Computed values

- diamond-cubic Ge (space group Fd-3m), Y on Ge's site, charge -1, Y relaxed off the site, no free-carrier scattering, 1e20 defects/cm³: PBEsol (partly with r2SCAN force constants) + T-matrix and Boltzmann transport (remark: the same calculation in r2SCAN missed its lab check on dopants that give free carriers; from a small supercell, whose images affect the defect strongly; the host's gap nearly or wholly closes in this functional; rough, as an atom is too loosely held to be harmonic; rough, as it relaxed to another structure than r2SCAN's; that move may be an artifact of one k-point; rough, as its distortion may be an artifact of one k-point) relative decrease in lattice thermal conductivity κ_L at 300 K 68 %, 1/κ_defective − 1/κ_pristine at 300 K 43 m K/kW
- amorphous oxide of Ga and Zn in the atomic ratio 1:1, O atom (bonded to 2 Ga and 1 Zn; 3.00 Å from the defect) at an O vacancy (charge 0; the missing O was bonded to 1 Ga and 3 Zn; nearest metals Zn at 1.5 Å, Ga at 1.7 Å, Zn at 1.8 Å, Zn at 2.5 Å and Ga at 3.3 Å): r²SCAN (remark: such values missed their lab check; a learned potential made the glass) ¹⁷O C_Q 4.65 MHz, asymmetry parameter η of the electric field gradient tensor 0.74
- the aqueous equilibrium [Al(H2O)6]³⁺ + Cl⁻ ⇌ [AlCl(H2O)5]²⁺ + H2O: LC-ωPBE-D3(BJ)/SMD//B3LYP-D4 with no outer waters (remark: the same calculation in ωB97M-V/SMD missed its lab check; the method's mean absolute error on like measurements is 8.8 log units) lg K for complex formation at 25 °C 8.1
- clean Pt(111), reaction Hf(MeCp)2Me2 → C14H19Hf* + H* (by C-H scission; Hf(MeCp)2Me2 = dimethylbis(methylcyclopentadienyl)hafnium), 1.07 nm² cell: rev-vdW-DF2//r2SCAN+rVV10 (remark: not checked against measurements; its electronic state is in doubt) reaction energy with the products still adsorbed, referenced to the separated reactants -2.01 eV
- reaction SiH2I2* → SiH2I* + I* on Si-terminated PtSi(011) (axes b < a < c) precovered with 6.3 Cl per nm², 1.58 nm² cell: rev-vdW-DF2 (remark: this method missed its lab check on clean surfaces' barriers; the barrier may be too high, as the path starts above the reactants' lowest state; the layer rearranges into a higher form than its reference, and a lower one may exist) transition-state energy relative to the gas-phase reactant 1.09 eV
- gas-phase dissociative ionization e⁻ + Si(vinyl)Cl2 → SiCl2 + C2H3⁺ + 2 e⁻: B2GP-PLYP-D3(BJ)//ωB97X-D3(BJ) (remark: not checked against measurements) thermodynamic threshold (T = 0 K) 11.01 eV
- cubic diamond (C), Cl on a lattice site, charge -1, spin 1, about C2v symmetry, nucleus: C with 4 C at 1.53 to 1.55 Å, 2.33 Å from the atom with the most spin, mean of 4 alike: PBEsol on HSE06 geometries isotropic HFCC for ¹³C 17.5 MHz, anisotropic ¹³C HFC A_aniso (A∥ = A_iso + 2A_aniso) 1.29 MHz, spin-up minus spin-down electron count in the atom's Voronoi cell 0.028 electrons
- clean Ru(0001), Si atom (bonded to O and 3 C) of intact adsorbed SiMe3(OMe), coverage 0.99 per nm²: RPBE ΔSCF on r2SCAN+rVV10 geometries (remark: not checked against measurements; the hole is probably overscreened in this small cell) core-level Si 2p3/2 binding-energy shift (relative to Si bonded to O and 3 C in gaseous SiMe3(OMe), after adding the adsorbate-free surface's work function) -0.08 eV
- bare (0001) face of beta-Si₃N₄, In atom (bonded to 3 N of the surface) of reacted InMe3 (split into In (on N) and 3 × CH3 (on Si)), coverage 0.67 per nm²: r2SCAN ΔSCF on r2SCAN+rVV10 geometries (remark: its lab check passed, but had no case like this; the surface is metastable, as it has a lower form; its calibration, in a metal, may not carry over; other products may be lower) In 3d5/2 core-level binding energy (CLBE, from the surface's pre-adsorption vacuum level, aligned to one measured peak) 451.10 eV
- unsupported 8-cation-layer (110) slab cleaved from ferroelectric o-Hf₀.₅Zr₀.₅O₂ (Pca21), polar axis c, Hf and Zr in alternate planes, at -3% biaxial strain, bare: r2SCAN on r2SCAN+rVV10 geometries (remark: not checked against measurements; it may have no barrier to the lower form; only metastable) specific surface energy (mean of both faces, relative to the equally strained crystal) 1.89 J/m2, energy relative to the unstrained bulk monoclinic (P21/c) phase 669.0 meV per cation, unsigned vacuum potential jump ΔV_vac between opposite faces 0.01 eV
- amorphous Al₂O₃ surface with an OH density of 7.2 nm⁻², reaction O-H* + TiCl4 → O-TiCl3* + HCl, 1.11 nm² cell: rev-vdW-DF2//r2SCAN+rVV10 (remark: not checked against measurements; one patch of a glass that a learned potential made; other bonds change too; the slab has a lower form) reaction energy with the products still adsorbed, referenced to the separated reactants -1.11 eV, ΔE_rxn (separated reactants → separated products) -0.73 eV, gaseous product desorption energy 0.38 eV
- amorphous In-Ga-Zn oxide (In:Ga:Zn = 5:1:6), O atom (bonded to 2 In and 1 Zn; to 2 In and 2 Zn without the defect; 1.87 Å from the defect) at interstitial H (charge -1; as a hydroxyl; nearest metals Zn at 2.3 Å, Zn at 2.4 Å, Zn at 2.8 Å, Zn at 2.8 Å and In at 2.8 Å): r²SCAN (remark: not checked against measurements; a learned potential made the glass; it may ionize in a larger cell; metals trap two of the electrons, and in HSE06 such forms are almost never as stable as charge +1; includes a lasting rearrangement of the glass; without the cell's charged background, about 0.2 eV higher per unit of positive charge; with the core hole its sign may differ) initial-state O 1s core-level binding energy shift relative to the O average in the defect-free film -0.18 eV, O 1s binding energy shift in the initial-state approximation, relative to the same atom without the defect -0.10 eV
- Si(100)-(2×1), with one H on each dimer atom, one impact of a neutral 50 eV Ar atom, incident along the normal, on a line that passes 1.92 Å from Si 1.2 Å below the top and 0.14 Å from Si 2.5 Å below the top, slab at 0 K, depths below the host's highest atom, negative above it: r2SCAN molecular dynamics (remark: the slab is thin for this impact; one trajectory, not a mean) instantaneous penetration depth of the projectile at 27 fs 1.16 Å, instantaneous penetration depth of the projectile at 28.2 fs 1.28 Å, instantaneous penetration depth of the projectile at 122.5 fs 2.83 Å, instantaneous penetration depth of the projectile at 247.9 fs 3.39 Å, instantaneous penetration depth of the projectile at 373.3 fs 3.66 Å, instantaneous penetration depth of the projectile at 498.7 fs 3.31 Å
- Si0.5Ge0.5(100)-(2×1), with one H on each dimer atom, etch step (*Ge)(*GeH)(*Si)SiH + H2O(g) + H2O(g) → (*Ge)(*GeH)(*Si)Si(OH) + H2(g) + H2O(g) (H2O replacing H, with a second H2O as the proton's relay), at a site where one Si atom starts bonded to H at 1.49, Si at 2.36, Ge at 2.40, Ge at 2.45 Å, 1.22 nm² cell: ωB97M-V//r2SCAN+rVV10 (remark: r2SCAN+rVV10 missed its lab check on barriers; one random arrangement of the alloy) barrier height measured from the adsorbed state 1.46 eV, relative energy of the transition state, with the separated reactants as zero 0.78 eV, reverse barrier height referenced to the adsorbed products 1.86 eV, E_a,overall (largest rise from any state to a later one, incl. desorption) 1.46 eV
- gas-phase reaction Zn(C2H5)Br → ZnHBr + C2H4: r2SCAN+rVV10//PBE0-D3(BJ) (remark: the same calculation in ωB97M-V missed its lab check on main-group barriers) ΔH‡ at 298 K for one step 199.0 kJ/mol
- gaseous SiCl3(NCO)⁺, doublet, cation of: trichloro(isocyanato)silane: ωB97X-D3(BJ) energy of zero-point vibrations 0.510 eV, lowest vibrational frequency in the harmonic approximation 47 1/cm, harmonic wavenumber of the highest-frequency mode 2214 1/cm